First-principles data

## rhombohedral WNbTa$_2$O$_6$ in No. 146
PET-MAD-S 1.6 (machine-learned potential) results
bulk elastic modulus: 238 GPa

## orthorhombic Sc$_2$AsSe in No. 59
PBEsol results
bulk elastic modulus: 90 GPa

## monoclinic ordered Cd$_{0.5}$Hg$_{0.5}$BiAs in No. 6
PET-OMat-S (machine-learned potential) results
bulk elastic modulus: 32 GPa

## trigonal TiHf$_2$Ba$_3$O$_9$ in No. 164
SevenNet-0 (machine-learned potential) results
bulk elastic modulus: 160 GPa

## triclinic Ru$_2$W in No. 2
PBEsol results
bulk elastic modulus: 318 GPa

## NaCl-type cesium bromide
r2SCAN results
bulk elastic modulus: 12 GPa
observed: CsBr (B2 (CsCl-type), Pm-3m): bulk modulus = 15.7 GPa

## tetragonal Rh$_4$Mn in No. 87
PBEsol results
remark: not the ground state
bulk elastic modulus: 245 GPa

## Rb2SeCl4IBr in I4mm
PET-MAD-S 1.6 (machine-learned potential) results
bulk elastic modulus: 13 GPa

## K4Pd2SO5 in Cm
PBEsol results
bulk elastic modulus: 47 GPa

## rhombohedral ordered BiSbS$_{1.5}$Se$_{1.5}$ in No. 160
PET-OMAD-S+D3(BJ) (machine-learned potential) results
bulk elastic modulus: 43 GPa

## triclinic VNb$_3$Se$_{10}$ in No. 1
PET-OMat-S (machine-learned potential) results
bulk elastic modulus: 47 GPa

## tetragonal Al$_6$AgCa in No. 123
PBEsol results
bulk elastic modulus: 71 GPa

## tetragonal LuLaH$_4$ in No. 129, 2 + 2 superlattice
PET-OMat-S (machine-learned potential) results
bulk elastic modulus: 72 GPa

## orthorhombic Zn$_2$AuLaGe in No. 44
PET-OMat-S (machine-learned potential) results
bulk elastic modulus: 80 GPa

## tetragonal AlZn$_2$CuTe$_4$ in No. 121
PBEsol results
bulk elastic modulus: 54 GPa

## AuCoP in F-43m
PBEsol results
bulk elastic modulus: 162 GPa